Task: estimate the r²SCAN result for Co (space group No. 225).
Answer: vibrational free energy (50 K) 39 meV/atom, vibrational free energy (100 K) 37 meV/atom, vibrational free energy (200 K) 25 meV/atom, vibrational free energy (298 K) 2 meV/atom, vibrational free energy (600 K) -110 meV/atom and vibrational free energy (1000 K) -318 meV/atom

Q: What does r²SCAN give for KSi2N3 (space group Cmc21) (at 600 K)?
A: The frequency below which heat is carried in 100 nm grains (50%) is 172 cm-1 and the frequency below which heat is carried in 100 nm grains (90%) is 533 cm-1.